Relaxed structures from a DFT study of amorphous Ti30Si45N25; melt-quenched

They can include metastable forms, forms that only their symmetry keeps from distorting, and reference structures, such as a clean host or a free molecule. Many lattices were held, and may come from another functional. Learned potentials proposed many of the starting structures, and made any amorphous part.

A cell of the glass (35 N, 63 Si and 42 Ti atoms), relaxed in PBEsol with its volume free:
140
Lattice="12.3248 0 0 0 12.3248 0 0 0 12.3248" pbc="T T T"
N 11.929 1.52 0.112
Si 5.931 7.111 0.196
Si 5.655 2.041 0.295
Ti 3.473 5.814 0.417
N 9.204 9.412 0.438
N 9.538 0.745 0.641
Ti 1.419 2.226 0.574
Si 9.962 4.102 0.601
Ti 5.267 11.272 0.71
Si 9.445 7.665 0.834
Ti 7.845 5.562 0.886
N 3.554 9.927 0.921
N 2.872 3.65 1.238
Ti 11.335 9.488 1.234
Si 10.706 1.926 1.314
Ti 2.034 8.674 1.26
Ti 0.063 12.113 1.355
N 1.822 0.628 1.661
Si 11.809 6.879 1.737
Si 1.493 4.707 1.804
Si 5.992 8.992 1.764
N 7.44 11.757 1.764
Ti 3.66 1.501 1.942
N 0.874 10.258 1.862
N 5.367 2.63 2.137
Si 6.927 3.482 2.138
Si 5.448 5.714 2.132
Ti 8.441 10.057 2.212
Ti 2.664 11.245 2.163
Ti 9.04 0.482 2.495
Si 9.648 5.736 2.545
N 4.509 12.084 2.476
Ti 6.265 0.792 2.69
N 7.882 2.123 2.748
Si 3.162 6.813 2.819
Si 7.873 7.652 2.847
Si 12.244 3.359 3.082
Ti 3.832 4.036 3.133
Si 10.654 10.995 3.218
Ti 9.61 3.24 3.343
Si 5.18 10.638 3.32
Si 10.547 8.386 3.412
Si 0.85 7.499 3.733
Si 5.379 7.605 3.708
Ti 0.612 10.056 3.836
N 3.244 2.174 3.87
Ti 7.223 5.447 3.95
Ti 11.576 1.025 3.997
Ti 11.388 5.665 4.202
N 2.293 11.224 4.225
Si 1.568 5.036 4.306
N 9.616 1.312 4.421
N 6.039 1.07 4.598
Si 1.66 2.443 4.621
N 8.155 3.827 4.643
Si 3.349 9.862 4.634
Ti 7.786 1.95 4.899
Si 8.809 10.505 4.946
Si 6.81 9.219 5
Si 3.588 6.482 5.124
Si 1.427 0.061 5.207
Ti 4.51 1.929 5.376
Si 5.188 4.443 5.376
Si 11.18 3.191 5.463
Ti 8.927 7.741 5.608
Si 11.029 9.488 5.55
Ti 5.915 11.652 5.574
Si 9.698 0.191 5.842
N 7.701 6.19 5.774
N 10.278 6.251 5.785
Si 1.727 8.361 5.96
Ti 9.003 4.803 6.097
Ti 5.991 6.89 6.227
Si 11.611 7.27 6.341
N 4.299 0.221 6.488
Ti 2.814 4.545 6.526
Si 0.323 4.686 6.48
Si 4.911 9.399 6.477
Si 11.866 11.644 6.478
Si 6.541 2.787 6.982
Si 1.684 2.396 7.24
Si 2.68 12.272 7.244
Si 7.834 0.556 7.319
Ti 3.589 7.406 7.604
N 8.955 8.139 7.609
Si 10.195 2.966 7.718
Si 1.8 10.064 7.688
Si 5.217 0.773 7.95
Si 6.469 10.846 7.949
Si 11.982 1.435 7.964
N 5.405 6.54 8.027
Ti 0.841 6.547 8.095
Si 3.87 2.824 8.152
N 2.705 5.742 8.284
Si 10.187 7.226 8.485
Si 7.727 8.857 8.591
Si 3.954 9.786 8.782
Si 11.75 4.526 8.937
Si 8.99 5.235 8.983
Ti 12.203 11.362 9.031
Ti 4.517 5.097 9.084
Si 6.504 3.403 9.23
Si 12.244 8.842 9.244
Si 8.486 2.061 9.251
Ti 1.969 4.131 9.419
Si 5.899 7.522 9.477
N 4.111 8.157 9.559
N 10.315 11.314 9.645
N 12.291 0.913 9.691
Ti 2.223 1.195 9.664
Ti 8.319 11.45 9.707
N 0.857 7.473 9.852
N 10.709 8.142 9.894
N 8.356 9.483 10.107
Ti 5.147 11.572 10.101
Si 5.034 1.749 10.22
Ti 2.67 6.875 10.235
Si 2.398 11.074 10.326
Si 7.024 5.495 10.433
N 8.679 0.915 10.546
Si 9.915 3.66 10.495
Ti 12.194 2.588 10.677
N 3.228 5.089 10.806
Ti 10.201 9.766 10.938
N 1.738 2.799 10.957
N 6.082 8.25 11.129
Ti 10.574 0.342 11.201
Si 9.763 6.056 11.344
N 6.657 11.355 11.34
Ti 12.016 7.457 11.457
Si 0.545 10.023 11.457
Ti 3.551 3.252 11.618
Ti 4.173 8.87 11.701
Si 3.544 0.475 11.769
Ti 7.362 9.585 11.782
N 2.657 7.584 12.058
N 11.525 11.034 12.132
Ti 7.701 0.469 12.218
Si 5.759 4.504 12.206
Si 12.08 5.048 12.292

A cell of the glass (35 N, 63 Si and 42 Ti atoms), relaxed in PBEsol with its volume free:
140
Lattice="12.3488 0 0 0 12.3488 0 0 0 12.3488" pbc="T T T"
Si 4.331 2.933 0.003
Si 2.549 11.471 0.131
Si 10.283 1.236 0.303
N 5.921 7.759 0.322
Ti 5.048 9.498 0.328
N 8.936 6.009 0.494
Si 9.687 4.425 0.58
Ti 12.259 11.563 0.636
N 3.823 5.99 0.787
Ti 12.311 2.897 0.915
Ti 2.384 4.688 0.945
N 1.188 6.373 0.854
Si 2.317 1.947 1.007
Ti 7.662 1.402 1.115
N 5.98 0.435 1.286
N 11.276 4.703 1.293
N 10.847 7.578 1.463
N 7.73 9.995 1.477
Si 6.203 3.806 1.605
Si 12.02 6.244 1.59
Ti 2.682 7.46 1.563
Ti 5.392 6.53 1.812
Si 11.365 9.261 1.788
N 1.659 11.178 1.759
Ti 9.505 11.151 1.774
N 4.772 10.393 2.054
Ti 4.801 1.699 2.199
Si 8.661 3.3 2.345
N 11.399 11.943 2.427
N 2.826 1.143 2.503
Ti 6.59 11.409 2.486
Ti 9.085 6.579 2.589
Si 1.275 9.538 2.556
N 8.373 0.183 2.749
N 7.191 7.229 2.704
Si 7.714 8.92 2.844
Ti 3.394 11.58 2.848
Ti 0.804 0.614 2.912
Ti 10.241 1.196 2.938
N 12.021 2.366 2.929
N 4.259 7.747 2.882
Si 4.096 4.035 3.099
Si 1.554 3.645 3.216
Ti 11.192 4.255 3.322
N 12.218 6.166 3.296
Si 4.904 9.305 3.404
Si 1.565 6 3.807
Si 9.815 8.906 3.862
Ti 11.511 10.72 4.011
N 9.739 5.469 4.113
Si 8.124 4.541 4.226
Si 6.723 6.406 4.26
Si 7.822 0.697 4.391
Si 6.008 2.648 4.421
Si 5.099 0.314 4.531
Ti 2.921 1.877 4.47
Ti 2.936 8.049 4.482
Si 4.427 5.866 4.582
Ti 11.104 6.878 4.812
Si 6.744 10.123 4.799
Ti 12.135 2.319 4.972
Si 9.454 2.38 5.126
Si 0.706 9.056 5.08
Si 3.693 10.556 5.107
Si 1.511 11.681 5.084
N 1.27 1.1 5.248
Si 10.479 0.074 5.56
Si 0.256 4.657 5.921
Si 7.155 7.992 5.882
N 3.211 3.108 5.957
Ti 9.897 4.623 6.073
Si 1.122 6.886 6.109
Si 8.45 11.245 6.208
Ti 6.687 4.265 6.401
Si 9.483 8.405 6.372
Si 3.93 4.588 6.528
N 9.915 6.642 6.473
Si 12.16 10.713 6.644
Ti 4.655 1.844 6.69
Si 5.629 11.688 6.672
Si 3.374 7.183 6.888
Ti 5.063 9.189 6.883
Ti 1.677 2.593 7.113
Ti 2.325 10.053 7.08
Si 5.831 6.553 7.324
Si 11.517 3.167 7.526
N 8.397 4.42 7.486
Si 2.665 0.253 7.603
Si 10.88 0.841 7.739
Si 7.829 0.542 7.779
Ti 8.455 6.289 7.775
Ti 11.479 6.541 7.798
Si 7.373 9.35 8.065
Si 10.839 9.378 8.13
Si 6.54 2.479 8.238
Si 0.754 8.427 8.187
Ti 1.899 5.583 8.365
N 3.934 9.838 8.401
Ti 9.146 2.855 8.455
Si 5.131 4.381 8.619
N 9.374 0.766 8.757
Si 5.562 0.353 8.879
Si 3.612 2.433 8.889
N 2.213 3.622 8.867
Si 0.533 0.976 8.964
N 9.839 6.465 9.18
Ti 9.341 11.118 9.208
N 0.097 5.445 9.323
Si 6.495 7.333 9.429
Ti 3.009 8.231 9.362
Si 3.245 11.232 9.426
Ti 9.045 8.256 9.701
N 7.749 10.034 9.677
Ti 5.492 9.921 9.83
Ti 0.535 3.528 9.962
N 2.922 6.296 10.043
Si 1.289 9.975 10.142
Si 10.887 5.501 10.173
Si 11.869 11.443 10.191
Si 7.159 3.067 10.43
Ti 3.233 4.356 10.516
Ti 8.807 1.112 10.686
Si 3.323 1.296 10.887
N 4.116 8.895 10.945
Si 10.355 3.222 10.999
Ti 1.089 6.238 11.167
Si 0.935 1.045 11.44
Si 5.834 4.741 11.406
N 11.393 6.581 11.42
N 7.089 1.593 11.468
Ti 4.352 6.919 11.459
N 1.399 4.267 11.591
N 8.915 8.28 11.634
N 6.046 10.762 11.577
Ti 5.559 0.285 11.724
Ti 7.939 10.09 11.742
Si 10.04 11.389 11.661
Ti 7.35 6.922 11.8
Si 2.557 9.019 11.956
Si 10.084 7.225 12.296

A cell of the glass (35 N, 63 Si and 42 Ti atoms), relaxed in PBEsol with its volume free:
140
Lattice="12.4041 0 0 0 12.4041 0 0 0 12.4041" pbc="T T T"
Si 10.894 5.734 0.016
Si 4.968 2.135 0.129
N 8.375 1.073 0.166
Si 7.446 10.496 0.204
N 2.394 9.546 0.405
N 1.646 6.894 0.642
Si 10.174 7.839 0.632
Si 2.51 3.992 0.684
Ti 4.224 10.283 0.688
Si 12.138 10.728 0.668
Si 10.919 0.286 1.06
Si 0.059 4.127 1.104
N 6.085 9.631 1.158
N 7.022 7.008 1.343
Si 3.305 0.257 1.464
Si 9.476 4.176 1.561
Ti 5.296 5.877 1.616
Si 8.805 1.824 1.721
Si 1.474 2.024 1.653
Si 2.787 6.108 1.741
N 8.274 10.604 1.778
Si 6.04 1.01 1.924
Ti 0.073 6.587 1.937
Ti 8.151 8.605 2.174
Si 11.344 9.013 2.307
Ti 1.627 9.906 2.264
Ti 11.489 2.279 2.527
Ti 3.908 2.644 2.506
Ti 6.799 3.58 2.493
Si 7.893 5.948 2.56
Ti 6.346 10.966 2.649
Si 9.164 11.818 2.648
N 0.525 8.412 2.811
N 4.948 4.265 2.85
N 1.811 5.904 3.164
Si 4.02 9.625 3.197
N 9.929 8.829 3.338
Ti 11.788 11.714 3.263
Ti 1.131 4.04 3.593
N 1.316 11.33 3.562
Si 4.824 7.509 3.739
Ti 1.763 0.829 3.821
N 12.126 1.019 4.045
Ti 7.782 1.258 3.98
N 11.564 6.466 3.956
N 11.542 3.543 4.146
Ti 9.485 3.596 4.107
N 3.729 1.46 4.155
Ti 9.688 6.928 4.23
Si 5.157 0.493 4.258
Ti 3.922 5.117 4.267
N 7.403 3.285 4.367
Ti 0.873 7.202 4.413
Si 7.134 7.682 4.459
Si 7.765 10.765 4.729
Si 9.959 9.842 4.78
N 11.475 10.64 4.929
Si 5.162 10.557 4.977
N 9.373 1.9 5.181
Si 3.113 2.816 5.226
Ti 7.397 5.048 5.231
N 9.489 5.188 5.287
Ti 11.508 5.052 5.395
Ti 0.967 10.699 5.395
N 6.197 1.162 5.506
Ti 11.277 1.935 5.479
N 5.416 5.182 5.544
Ti 3.325 8.794 5.629
N 1.384 8.738 5.672
Si 1.821 5.306 5.904
Ti 7.715 2.471 6.349
Ti 5.38 6.962 6.277
Si 7.23 12.354 6.348
Si 2.264 0.61 6.357
Si 6.86 9.121 6.416
Si 9.244 8.263 6.546
Si 3.551 11.012 6.84
Si 0.873 3.469 6.896
Ti 5.181 4.035 7.118
N 7.675 4.401 7.072
N 11.367 0.907 7.217
Si 0.539 8.833 7.239
Ti 9.381 5.696 7.263
N 3.786 7.653 7.316
Ti 4.755 1.014 7.415
Si 12.003 6.673 7.373
Si 3.339 5.907 7.749
Si 0.609 1.322 7.838
Si 6.012 10.947 7.796
N 6.125 2.423 7.967
Si 11.319 4.136 8.017
Si 7.279 7.263 7.964
N 8.784 2.024 8.091
Si 10.052 9.832 8.079
Si 1.272 11.162 8.066
Si 11.327 11.755 8.055
Si 3.125 3.221 8.325
Si 3.499 9.049 8.379
Ti 7.341 0.834 8.756
Ti 10.451 1.835 8.888
Ti 7.774 3.589 8.868
Si 5.708 5.632 9.007
Si 1.287 5.855 8.995
Si 8.093 10.654 9.132
Si 3.008 0.971 9.334
Si 10.902 6.678 9.482
Ti 0.868 3.217 9.567
Si 1.381 8.805 9.612
Si 5.106 12.11 9.643
N 11.05 0.007 9.69
Si 6.799 8.778 9.729
Si 8.51 6.217 9.761
Si 11.367 8.95 9.807
Ti 5.27 2.687 9.969
Ti 0.563 0.124 10.208
N 8.223 12.035 10.173
N 7.175 2.153 10.317
N 1.621 7.13 10.266
Si 4.71 9.766 10.348
Ti 10.463 4.336 10.373
N 8.489 4.639 10.573
Si 2.976 4.14 10.671
N 10.245 2.369 10.959
N 0.576 1.865 11.134
Si 4.747 5.627 11.127
Ti 9.738 0.28 11.187
Si 8.477 8.289 11.279
Si 1.94 10.52 11.387
Ti 6.841 0.414 11.573
Ti 0.903 5.674 11.592
Si 3.799 12.214 11.569
Ti 2.488 1.908 11.733
Ti 8.308 2.925 11.666
Si 10.35 9.878 11.675
Ti 2.75 7.881 11.776
Si 11.599 2.254 12.139
N 4.475 6.985 12.229
Si 6.152 4.189 12.301
Ti 8.3 5.886 12.322
Ti 6.144 8.132 12.316

A cell of the glass (35 N, 63 Si and 42 Ti atoms), relaxed in PBEsol with its volume free:
140
Lattice="12.4093 0 0 0 12.4093 0 0 0 12.4093" pbc="T T T"
Si 10.902 5.713 0.011
Si 4.98 2.092 0.095
N 8.449 1.094 0.213
Si 7.464 10.507 0.177
N 2.393 9.455 0.426
N 1.648 6.873 0.619
Ti 4.153 10.325 0.606
Si 2.548 4.027 0.713
Si 10.182 7.805 0.651
Si 12.031 10.71 0.706
Si 10.937 0.329 1.08
Si 0.078 4.142 1.131
N 6.016 9.725 1.051
Si 3.299 0.286 1.295
N 7.021 7.036 1.371
Si 9.494 4.228 1.585
Ti 5.306 5.883 1.627
Si 1.489 2.051 1.658
Si 8.871 1.866 1.763
Si 2.797 6.151 1.753
N 8.256 10.59 1.777
Si 6.086 1.019 1.899
Ti 0.077 6.59 1.923
Ti 8.193 8.599 2.195
Si 11.344 8.992 2.321
Ti 1.631 9.914 2.269
Ti 11.525 2.282 2.548
Ti 3.927 2.639 2.488
Ti 6.809 3.58 2.504
Si 7.892 5.96 2.579
Ti 6.325 10.984 2.614
Si 9.153 11.808 2.643
N 0.528 8.421 2.802
N 4.953 4.263 2.854
N 1.821 5.936 3.171
Si 4.032 9.632 3.161
Ti 11.789 11.73 3.274
N 9.94 8.837 3.359
Ti 1.14 4.069 3.595
N 1.316 11.348 3.554
Si 4.854 7.527 3.737
Ti 1.771 0.83 3.814
N 11.566 6.461 3.939
Ti 7.791 1.246 3.991
N 12.15 1.02 4.071
N 3.743 1.456 4.121
Ti 9.488 3.587 4.116
N 11.551 3.542 4.151
Ti 9.689 6.926 4.24
Si 5.166 0.484 4.253
Ti 3.939 5.126 4.271
N 7.406 3.28 4.382
Ti 0.855 7.217 4.412
Si 7.155 7.728 4.501
Si 7.74 10.768 4.724
Si 9.955 9.857 4.798
N 11.47 10.66 4.937
Si 5.151 10.559 4.961
N 9.373 1.886 5.2
Si 3.131 2.818 5.212
Ti 7.406 5.045 5.243
N 9.495 5.188 5.293
Ti 11.516 5.049 5.392
Ti 0.963 10.72 5.402
N 6.201 1.151 5.515
Ti 11.275 1.933 5.499
N 5.432 5.203 5.543
Ti 3.311 8.796 5.613
N 1.366 8.762 5.661
Si 1.82 5.331 5.894
Si 2.302 0.629 6.345
Ti 5.388 6.984 6.284
Ti 7.725 2.455 6.364
Si 7.196 12.321 6.379
Si 9.228 8.264 6.549
Si 6.842 9.161 6.492
Si 3.539 11.008 6.848
Si 0.897 3.46 6.866
Ti 5.211 4.025 7.104
N 7.672 4.388 7.084
N 11.391 0.891 7.228
Si 0.479 8.855 7.211
Ti 9.396 5.683 7.267
N 3.772 7.664 7.307
Ti 4.789 0.954 7.428
Si 12.041 6.657 7.358
Si 3.358 5.915 7.73
Si 0.637 1.312 7.827
Si 5.934 10.975 7.939
N 6.125 2.401 7.99
Si 11.338 4.105 8.002
Si 7.282 7.241 8.001
N 8.792 2.013 8.105
Si 10.069 9.841 8.057
Si 1.297 11.154 8.085
Si 11.37 11.75 8.082
Si 3.134 3.291 8.279
Si 3.45 9.046 8.377
Ti 7.344 0.836 8.764
Ti 10.471 1.819 8.894
Ti 7.783 3.583 8.89
Si 5.679 5.643 8.989
Si 1.316 5.825 8.977
Si 8.125 10.714 9.12
Si 3.035 1.055 9.305
Ti 0.909 3.223 9.543
Si 10.973 6.634 9.475
Si 1.336 8.774 9.614
Si 6.86 8.811 9.734
N 11.108 12.406 9.711
Si 8.592 6.237 9.779
Si 11.339 8.916 9.791
Si 5.067 12.133 9.89
Ti 5.258 2.677 9.971
Ti 0.664 0.166 10.209
N 1.616 7.1 10.247
N 8.289 12.086 10.174
N 7.199 2.175 10.342
Si 4.738 9.696 10.294
Ti 10.475 4.331 10.361
N 8.486 4.656 10.575
Si 3.013 4.187 10.652
N 10.268 2.371 10.964
N 0.58 1.916 11.117
Si 4.809 5.637 11.146
Ti 9.842 0.28 11.199
Si 8.475 8.264 11.311
Si 3.172 12.058 11.373
Si 1.525 10.331 11.548
Ti 6.99 0.489 11.562
Ti 0.913 5.641 11.585
Ti 2.479 1.991 11.724
Ti 8.359 2.956 11.696
Si 10.317 9.819 11.66
Ti 2.771 7.838 11.751
Si 11.627 2.294 12.146
Si 6.153 4.16 12.332
Ti 8.292 5.886 12.331
N 4.499 6.984 12.253
Ti 6.153 8.141 12.34
